First-principles data

[DFT (r2SCAN)] chalcopyrite MgGeAs2: density = 4.16 g/cm³, energy above competing phases = 8 meV/atom, cohesive energy = 3.19 eV/atom
[DFT (r2SCAN)] orthorhombic Li3MgMn4SiAs3 in Pmm2: density = 4.17 g/cm³, cohesive energy = 3.28 eV/atom, states at Fermi level = 0.038 per eV per atom
[r2SCAN+U] Cu2NiO3 in P-1: density = 6.35 g/cm³, energy above competing phases = 49 meV/atom
[r2SCAN+rVV10] tetragonal ZnGa(CN2)N in P-421m: density = 4.33 g/cm³, energy above competing phases = 24 meV/atom, cohesive energy = 4.79 eV/atom
[r2SCAN+rVV10] hexagonal Au2RuTe3 in P63/mmc: density = 9.13 g/cm³, energy above competing phases = 372 meV/atom, cohesive energy = 3.50 eV/atom, states at Fermi level = 0.72 per eV per atom
[r2SCAN+rVV10] cubic RbTlGe2Te3 in P213: density = 5.59 g/cm³, energy above competing phases = 118 meV/atom, cohesive energy = 2.99 eV/atom
[DFT (r2SCAN)] orthorhombic Ca2Y3Co5C5 in Pmmm: density = 4.98 g/cm³, cohesive energy = 5.40 eV/atom, states at Fermi level = 0.49 per eV per atom
[r2SCAN+U] Li4Ni2Fe3CrO10 in P-1: density = 4.85 g/cm³, energy above competing phases = 33 meV/atom
[DFT (r2SCAN)] orthorhombic NaCdBi in Pnma: density = 6.62 g/cm³, energy above competing phases = 12 meV/atom, cohesive energy = 1.82 eV/atom, states at Fermi level = 0.03 per eV per atom
[optB86b-vdW] trigonal AuSe2 in P-3m1: density = 9.40 g/cm³, energy above competing phases = 34 meV/atom, states at Fermi level = 0.49 per eV per atom
[DFT (r2SCAN)] CoVWN4 in Pmma: density = 8.53 g/cm³, energy above competing phases = 399 meV/atom, cohesive energy = 5.41 eV/atom, states at Fermi level = 0.45 per eV per atom
[DFT (r2SCAN)] ScHfMn2Be2 in Imm2, no spin: density = 7.42 g/cm³, cohesive energy = 4.07 eV/atom, states at Fermi level = 0.761 per eV per atom
[r2SCAN+U+rVV10] tetragonal Rb2MnCl4 in I4/mmm: density = 3.02 g/cm³, energy above competing phases = -3 meV/atom; vs experimental value: density = 2.97 g/cm³ (K2NiF4 type, immersion)
[r2SCAN+rVV10] cubic TiMnRuAl in F-43m: density = 6.93 g/cm³, energy above competing phases = 22 meV/atom, cohesive energy = 5.28 eV/atom, states at Fermi level = 0.91 per eV per atom
[r2SCAN+U] LiFeAsO4 in Fdd2: density = 3.32 g/cm³
[optB86b-vdW] tetragonal BiGaO3 in I4/m: density = 7.96 g/cm³, energy above competing phases = 36 meV/atom